Calculated properties

the fourth transition state in the aqueous oxidation of the Ge-Si bond of Ge(OH)3-SiH3 (a cluster model of SiGe) by H2O2 with HF, 3 further explicit waters, etchant at 1 mol/L, its parts already together, multistep oxidation; at this point: Ge-O forms, O-O breaks and 2 H transfers by B3LYP-D4/C-PCM → Ge–Si distance to the leaving group 4.818 Å, absolute value of the imaginary frequency 491 cm-1, forming Ge–O bond distance 2.319 Å, attack angle relative to the bond to the leaving group 51 deg
hydrogen-terminated germanium (111) with one Ge-H bond per top-layer atom, etch step (*Ge)GeH3 + HF(g) → *GeH + GeH3F(g) (HF breaking the last Ge-Ge back bond), supercell cross-section 1.25 nm² by HSE06-D3(BJ)//r2SCAN+rVV10 with a CCSD(T) cluster correction (remark: not checked against measurements) → adsorption energy E_ads before reaction (negative = exothermic) -0.14 eV, E_rxn (non-interacting products minus non-interacting reactants) 0.23 eV, reaction energy from separated reactants to adsorbed products 0.01 eV, desorption energy of the gas-phase product 0.22 eV
an Al vacancy near the interface of pseudomorphic Al0.25Ga0.75N on GaN(0001), 6.1 Å into the Al0.25Ga0.75N from interface 2, the N face, (000-1), of GaN against Al0.25Ga0.75N, at a site bonded to 4 N, Fermi level at the VBM of GaN, against fcc Al by HISS (remark: one site in one model; a broken-symmetry spin state; a hybrid's energy for a metal is a doubtful reference; not checked against measurements) → formation energy (q = +1) 8.73 eV
Ca and Zr co-doped wurtzite GaN (16.7% and 16.7% of cation sites, respectively), (0001) thin film, +2% epitaxial strain, one Ga32Ca8Zr8N48 SQS supercell, lowest unconstrained path found for ferroelectric switching of 48 f.u. by r2SCAN+rVV10 (remark: not checked against measurements) → ferroelectric switching barrier 71.2 meV per formula unit
third transition state in the aqueous cleavage of the Si-N bond of Si(NHSiH3)2(NH2)-NH2 (a cluster model of silicon nitride) by two HF, 3 further explicit waters, etchant at 1 mol/L, its parts already together, associative path; at this point: Si-N breaks by B3LYP-D4/C-PCM → Si–N distance to the leaving group 3.000 Å, absolute value of the imaginary frequency 61 cm-1
alpha-quartz SiO2 (P3221), B on Si's site next to Mg on Si's site, in its lowest form at each charge by DD-r2SCAN (remark: not checked against measurements) → ε(-1/-2) − E_v 4.78 eV, linear pressure coefficient of ε(-1/-2) − E_VBM -76 meV/GPa, pressure dependence of the (-1/-2) level depth below E_C, d(E_C − E_T)/dP 204 meV/GPa
F diffusion into the Si/Ti-terminated Ti5Si3(0001) surface, 5 F adatoms per cell (10.4 per nm²), the least tightly bound one going from its lowest-energy absorbed state up to 2.15 Å deep to the lowest-energy one 2.15–4.3 Å deep, the rest staying on the surface by RPBE on rescaled rev-vdW-DF2 geometries (remark: not checked against measurements) → zero-point-exclusive overall barrier height 1.38 eV
bare Si(100), with buckled dimers (p(2×2)), one impact of a neutral 5 eV F atom, incident along the normal, aimed at a point 0.1 Å from the highest Si atom, on a line that passes 0.10 Å from Si at the top and 1.82 Å from Si 1.4 Å below the top, slab at 0 K by r2SCAN molecular dynamics (remark: not checked against measurements; one trajectory, not a mean) → relaxed depth d of the F that remains, measured down from the host's highest atom -0.6 Å, broken-bond count in the slab among the atoms that remain, after relaxation 1, number of bonds formed in the slab between the remaining atoms after relaxation 1
splitting of surface-bound CH3CH(CH3)OH into surface-bound CH3C(CH3)OH and H on the molybdenum (110) surface already carrying 2.3 cyclopentadienyl ligands per square nanometer, cell cross-section 1.75 nm^2 by harmonic transition-state theory on RPBE//rev-vdW-DF2 (remark: any barrier to entering the layer is left out; may be too fast, as any rise to the separated fragments isn't counted) → base-10 logarithm of the reaction probability per incident gas molecule at 300 °C, if not blocked by the layer -18.6
4H-SiC (No. 186), defect pair of vanadium on the Si site and Cl on the C site, 4H polytype, charge -1, spin 3/2, on the hexagonal site of C and the hexagonal site of Si, about Cs symmetry, nucleus: C with 3 Si at 1.83 to 1.84 Å and 1 V at 1.99 Å, 1.99 Å from the atom with the most spin, mean of 3 alike by r2SCAN on HSE06 geometries → N↑ − N↓ in the atom's Voronoi cell -0.005 electrons
beta-Ga2O3, Si–Be defect pair (Si_Ga–Be_Ga), charge +1, spin 1/2, on the Ga site with 4 O at a mean 1.84 Å and the Ga site with 4 O at a mean 1.84 Å, about Cs symmetry, nucleus: Ga with 4 O at 1.83 to 1.87 Å, 3.37 Å from the atom with the most spin, mean of 2 alike by r2SCAN on HSE06 geometries (remark: the isotropic part lacks core polarization; in a test radical the isotropic part was over 25% off the all-electron value) → A_iso(⁶⁹Ga) -6.47 MHz, axial hyperfine coupling constant b of ⁶⁹Ga (with A∥ = a + 2b) 0.39 MHz
cubic diamond (C), Ag on a lattice site, charge -2, spin 1/2, about Cs symmetry, nucleus: C with 4 C at 1.52 to 1.55 Å, 5.34 Å from the atom with the most spin, mean of 2 alike by HSE06 → A_iso(¹³C) 19.9 MHz, dipolar ¹³C hyperfine coupling constant T (A∥ = a_iso + 2T) 1.66 MHz, N↑ − N↓ in the atom's Voronoi cell 0.014 electrons, PAW-sphere s spin population of the atom 0.003 electrons, site-projected net spin of p character (PAW sphere) 0.007 electrons